RbAg<sub>2</sub>Cl<sub>3</sub>, (010) thin film, ≈8-Å-thick layer with the outermost Ag substituted by Au, indices in the ordered crystal's lattice basis by HISS → electron affinity 3.43 eV
Nb3Te [Pm-3n], As substituting for Nb, 4.17% As by r²SCAN → lattice constant a 5.284 Å, mean distance from the doped site to its 14 nearest neighbours 3.152 Å, change in volume per atom 0.774 %
Cu<sub>2</sub>InAlTe<sub>4</sub> [I-4] by PET-OMat-S (machine-learned potential) → elastic constant C44 27.03 GPa, Poisson's ratio (Hill average) 0.309, longitudinal speed of sound in a polycrystal 3.639 km/s, transverse speed of sound in a polycrystal 1.914 km/s, elastic Debye temperature 206.1 K
V<sub>2</sub>CuAu<sub>3</sub> [Pm] by PET-OMat-S (machine-learned potential) → bulk modulus 118 GPa
(110) half-Heusler TiIrAs surface, slab thickness = 8.3 Å by r²SCAN → mean distance to the nearest neighbour 2.474 Å, distance between the film's outermost nuclei 6.494 Å, shortest distance between two atoms 2.401 Å
(11-20) Ge<sub>3</sub>Si<sub>2</sub>C surface [P3m1], slab thickness = 5.5 Å by r²SCAN → mean distance to the nearest neighbour 2.161 Å, distance between the film's outermost nuclei 4.774 Å, shortest distance between two atoms 1.597 Å
Cs3RbAg2P2 [Pm], neutral Rb-on-Ag antisite, 32-atom cell, from the pure elements by PBEsol+D3 (remark: doubtful: it includes the strain energy of another functional's geometry) → formation energy 0.74 eV
Y<sub>3</sub>Pt<sub>2</sub>Ni [P4/mmm], copper at the nickel position (Cu<sub>Ni</sub>), x_Cu = 25% by r2SCAN+rVV10 (remark: doubtful: the k-mesh, or the interpolation on it, may be too coarse) → density of states within about 0.4 eV of the Fermi level 0.587 states/eV per atom